{"compound": "amorphous WO3, OH coverage 4.1 nm⁻² (native WOx model)", "system": "reaction OH* + EtOH → OEt* + H2O (EtOH = ethanol), lateral cell area 1.46 nm², under 10 Pa of gas", "method": "transition-state theory on HSE06-D3(BJ)//r2SCAN+rVV10", "remark": "r2SCAN+rVV10 missed its lab check on sticking probabilities; one patch of a glass that a learned potential made", "Arrhenius activation energy of the reaction from the adsorbed state (250 °C) [eV]": 1.32, "log10 of the rate constant of the reaction from the adsorbed state in s⁻¹ (250 °C)": 0.3, "log10 of the reverse rate constant in s⁻¹ (250 °C)": 10.1, "log10 of the reaction probability per collision (250 °C)": -10.3}
{"compound": "Si(001)-(2×1):H", "system": "reaction Si3H8(g) + H* → SiH3* + Si2H6(g) (exchange with a surface group; the molecule's Si atom gives one of its own H atoms to the leaving group, and takes the surface's) at a surface Ge atom next to Ge, surface supercell of 2.36 nm²", "method": "r2SCAN+rVV10", "remark": "not checked against measurements", "adsorption energy before reaction (negative if bound) [eV]": -0.43, "reaction energy (from the separated reactants to the separated products) [eV]": -0.35, "reaction energy (from the separated reactants to the adsorbed products, before desorption) [eV]": -0.59, "desorption energy of the gaseous product [eV]": 0.24}
{"compound": "non-crystalline InGaZnO4 carrying 6.9 OH per nm² of surface", "system": "surface O atom (bonded to 2 Ga and Zn, and to In of the adsorbate; 0.5 Å below the adsorbate-free surface's top heavy atom) beside the adsorbed product of the step O-H* + In(acac)3 → O-In(acac)2* + Hacac, θ = 0.86 nm⁻²", "method": "r2SCAN on r2SCAN+rVV10 geometries", "remark": "one small patch, and a learned potential made the glass; the surface is metastable, as it has a lower form; the product may have lower forms", "Bader charge of O (ground state) [e]": -1.29, "Bader charge of O (with the core hole, counting its charge) [e]": -0.80}
{"compound": "gas-phase dissociation HiPr-fmd → (CH3)2CHNCHNH + iPr", "system": "parent molecule: N,N'-diisopropylformamidine", "method": "PBE0-D3(BJ)//ωB97X-D3(BJ)", "remark": "not checked against measurements", "bond dissociation energy at 0 K [eV]": 3.29}
{"compound": "hydroxylated monoclinic ZrO2(-111), with 4.5 bridging OH per nm²", "system": "surface O atom (bonded to H and Zr, and to Si of the adsorbate; 0.5 Å above the adsorbate-free surface's top heavy atom) beside reacted SiH2Cl2 (split into SiH2 (on O) and 2 × Cl (on Zr)), coverage 0.75 per nm²", "method": "r2SCAN on r2SCAN+rVV10 geometries", "remark": "other products may be lower", "Bader charge of O (ground state) [e]": -1.43, "Bader charge of O (with the core hole, counting its charge) [e]": -0.89}
{"compound": "Cl-terminated Si(001)-(2×1) under +1.5% biaxial strain", "system": "reaction H(g) + Cl* → HCl(g) (abstraction by a radical) at a surface Si atom, surface supercell of 2.44 nm²", "method": "HSE06-D3(BJ)//r2SCAN+rVV10 with a CCSD(T) cluster correction", "remark": "not checked against measurements", "adsorption energy before reaction (negative if bound) [eV]": -0.01, "reaction energy (from the separated reactants to the separated products) [eV]": -0.37, "reaction energy (from the separated reactants to the adsorbed products, before desorption) [eV]": -0.51, "desorption energy of the gaseous product [eV]": 0.14}
{"compound": "the gas-phase dissociative electron attachment e⁻ + C5F12 → n-C4F9 + CF3⁻", "system": "parent molecule: perfluoropentane", "method": "ωB97M-V//ωB97X-D3(BJ)", "remark": "not checked against measurements", "thermochemical threshold energy at 0 K [eV]": 2.10}
{"compound": "gas-phase reaction SeH(SMe) → Se + MeSH", "method": "transition-state theory on PBE0-D3(BJ)", "remark": "not checked against measurements; the saddle lies below the separated products; the products need a change of spin", "log10 of the high-pressure rate constant in s⁻¹ (200 °C)": -5.6, "log10 of the high-pressure rate constant in s⁻¹ (300 °C)": -1.9, "log10 of the high-pressure rate constant in s⁻¹ (400 °C)": 0.7}
{"compound": "NH3 adsorbed on amorphous Al2O3 with 7.2 F per nm²", "system": "adsorbed without dissociation, 0.90/nm²", "method": "r2SCAN+rVV10", "remark": "not checked against measurements; one small patch, and a learned potential made the glass; the surface is metastable, as it has a lower form; a bond of the surface opens", "adsorption energy (negative if bound) [eV]": -1.74}
{"compound": "uncovered Ir(111) surface", "system": "reaction AlHMe2 → AlMe2* + H* (dissociative adsorption), surface supercell of 1.02 nm²", "method": "RPBE//r2SCAN+rVV10", "remark": "r2SCAN+rVV10 missed its lab check on barriers; a higher saddle may lie on the way; other bonds change too; the saddle covers only a later part of the step; the saddle may be that of another motion", "reverse barrier [eV]": 0.20}
{"compound": "H-covered InN(0001) surface", "system": "reaction GaH(g) + H* → GaH2* (insertion in a surface bond) at a surface In atom, H coverage of 3/4 monolayer, surface supercell of 1.30 nm²", "method": "RPBE//r2SCAN+rVV10", "remark": "not checked against measurements", "adsorption energy before reaction (negative if bound) [eV]": -1.73, "reaction energy (from the separated reactants to the product) [eV]": -0.63}
{"compound": "gaseous NbCl", "system": "name: niobium monochloride", "method": "ωB97M-V//ωB97X-D3(BJ)", "change in the cation's energy on relaxing from the neutral's geometry [eV]": -0.11}
{"compound": "one Co atom on a free-standing trigonal-prismatic (1H) WSe2 monolayer with two adjacent Se top-bottom pairs missing", "method": "RPBE on r2SCAN+rVV10 geometries", "remark": "the same calculation in r2SCAN+rVV10 missed its lab check", "binding energy (at its deepest site, against the free atom, positive if bound) [eV]": 3.23, "energy relative to the free atom (at the transition state for passing through) [eV]": -2.47, "energy relative to an adatom on the pristine sheet (at its deepest site) [eV]": -1.93, "energy relative to an adatom on the pristine sheet (at the transition state for passing through) [eV]": -1.17}
{"compound": "(2×2)-O_hcp/Ru(0001) at θ_O = 0.25", "system": "Cl atom (bonded to Si, and to Ru of the surface) of intact adsorbed SiMe2Cl2, θ = 0.99 nm⁻²", "method": "r2SCAN ΔSCF on r2SCAN+rVV10 geometries", "remark": "not checked against measurements; at best metastable, as a reacted form is lower", "core-level Cl 2p3/2 binding-energy shift (relative to Cl bonded to Si in gaseous SiMe2Cl2, after adding the adsorbate-free surface's work function) [eV]": -0.91, "initial-state part of the Cl 2p3/2 shift (relative to Cl bonded to Si in gaseous SiMe2Cl2, after adding the adsorbate-free surface's work function) [eV]": 1.51, "final-state (screening) part of the Cl 2p3/2 shift (relative to Cl bonded to Si in gaseous SiMe2Cl2, after adding the adsorbate-free surface's work function) [eV]": -2.42}
{"compound": "gas-phase formation of SiF3N(CH3)2 and SiH3F from SiF4 and SiH3N(CH3)2 via ligand exchange", "method": "ωB97M-V//ωB97X-D3(BJ)", "Eckart tunneling factor at the highest transition state (100 °C)": 1, "Eckart tunneling factor at the highest transition state (200 °C)": 1, "Eckart tunneling factor at the highest transition state (300 °C)": 1, "Eckart tunneling factor at the highest transition state (400 °C)": 1}
{"compound": "bare monoclinic HfO2(-111)", "system": "ligand transfer O* + TiF4 → O-TiF3* + F*, which hands F to a top Hf atom (originally bonded to 6 O), 1.31 nm² cell", "method": "ωB97M-V//r2SCAN+rVV10", "remark": "not checked against measurements", "adsorption energy before reaction (negative if bound) [eV]": -3.08, "reaction energy (from the separated reactants to the product) [eV]": -2.84, "reaction energy (from the separated reactants to the product, at the best site found) [eV]": -2.98}
{"compound": "gaseous Zn2(C8H18NO)2(Et)2 in the saturated vapor over solid Zn2(C8H18NO)2(Et)2 (C8H18NO has SMILES CC(CC(C)(C)[O-])N(C)C)", "system": "molecular crystal, space group P-1, 1 formula unit per primitive cell", "method": "r2SCAN-D4//rev-vdW-DF2", "remark": "the same calculation in rev-vdW-DF2 missed its lab check on differences between like compounds; melting and decomposition are ignored; this method overstates metal-organics' vapor pressures, on average over tenfold", "mole fraction (at the temperature where the vapor pressure is 1 Torr)": 1}
{"compound": "low-cristobalite SiO2 (101) facet terminated by single silanols at 4.9/nm²", "system": "surface O atom (bonded to H and Si, and to Zr of the adsorbate; 0.1 Å above the adsorbate-free surface's top heavy atom) beside the adsorbed product of the step O-H* + Zr(NEtMe)4 → O-Zr(NEtMe)3* + HNEtMe, θ = 0.61 nm⁻²", "method": "HSE06 ΔSCF on r2SCAN+rVV10 geometries", "remark": "its lab check passed, but had no case like this; the product may have lower forms", "core-level O 1s binding energy (from the vacuum level of the adsorbate-free surface, calibrated to one measured line) [eV]": 538.94, "core-level O 1s binding-energy shift (relative to the substrate's own line) [eV]": 0.99}
{"compound": "the gas-phase reaction InCl2(SMe) → InCl2 + SMe", "method": "ωB97M(2)//PBE0-D3(BJ)", "remark": "not checked against measurements", "bond dissociation enthalpy at 298 K [kJ/mol]": 274.7}
{"compound": "bare Cu(111) slab", "system": "inhibitor layer of N,N-dimethylaniline (bound by PhNMe2 → C8H10N* + ½ H2), A = 1.48 nm², θ = 0.7 molecules nm⁻²", "method": "r2SCAN+rVV10", "remark": "this layer may not form", "fraction of the surface covered by the molecules' van der Waals spheres": 0.34, "diameter of the widest opening [Å]": 7.0, "mean height of the molecules' top atoms above the surface [Å]": 4.0}
{"compound": "gas-phase reaction V(CF3)Cl3 → VCl3 + CF3", "method": "CCSD(T)//PBE0-D3(BJ)", "remark": "the program warned about an electronic state", "bond dissociation enthalpy at 298 K [kJ/mol]": 178.9}
{"compound": "amorphous InGaZnO_x (In/Ga/Zn molar ratio 2/1/2)", "system": "Ga atom (with a share of the trapped electrons; neighbours O at 1.90, 1.94 and 1.97 Å; nearest metal In at 2.75 Å; 1.58 Å from the defect) at an O vacancy (charge 0; the missing O was bonded to 3 In and 1 Ga; nearest metals Ga at 1.6 Å, In at 1.9 Å, In at 2.4 Å, In at 2.4 Å and Ga at 3.5 Å)", "method": "LAK ΔSCF on r2SCAN geometries", "remark": "not checked against measurements; a learned potential made the glass", "core-level Ga 2p binding-energy shift (relative to its element's mean in the defect-free film) [eV]": -0.31}
{"compound": "aqueous cleavage of the Sn-O bond of Sn(OH)3-OSn(OH)2CH3 (a cluster model of a tin-oxo resist) by H2O2 (keeping its O-O bond)", "system": "plus 3 explicit H2O, etchant conc. 1 M, route beginning with attachment of the incoming group to the metal", "method": "LC-ωPBE-D3(BJ)/SMD//B3LYP-D4", "remark": "this method missed its lab check; rough, as its top isn't a saddle; the metal has fewer neighbors than in many solids, so may react far more easily than its film; the metal may hold too few waters; ωB97M-V's barriers on metals are below measured ones; forms with a further bridge, which can be much lower, were left out", "Gibbs energy barrier at 25 °C (largest rise from the reactants or any minimum reached first) [kJ/mol]": 51.6, "log10 of the Eyring rate per bond in s⁻¹ (25 °C, 1 mol/L of etchant)": 3.7}
{"compound": "coincidence interface of Rh(111) with N-terminated wurtzite AlN(000-1)", "system": "near-coincidence 4:3 cell, rotated through 30°, AlN layer under -0.1% and -0.1% in-plane strain", "method": "PBEsol", "remark": "not checked against measurements; an idealized interface", "work of cleaving inside the Rh, leaving its interfacial layer attached [J/m²]": 4.78}